DFT results

An O atom (bonded to 1 In, 1 Ga and 2 Zn; 2.57 Å from the defect) at interstitial H (charge -1; as H on metal; nearest metals Zn at 1.8 Å, Zn at 2.0 Å, Ga at 2.0 Å, Ga at 2.8 Å and Zn at 3.1 Å) in amorphous phase of InGaZnO4 (3 K/ps quench) was studied in r2SCAN (remark: such values missed their lab check; a learned potential made the glass; usually not the lowest form at this charge), where its quadrupole coupling C_Q of ¹⁷O equals -1.68 MHz and its field-gradient asymmetry η equals 0.79.